{"compound": "orthorhombic CsScNpSe5", "space_group": "No. 63", "method": "r2SCAN+rVV10", "cell volume per atom [Å³ per atom]": 28.6}